{"compound": "In7P5Sb2", "space_group": "P1", "system": "Cd_In (site 1 of 7), 1 out of 14", "method": "HSE06", "calculated widest band gap in the vicinity of the Fermi level [eV]": 0.524, "calculated HOMO-LUMO gap [eV]": 0.000}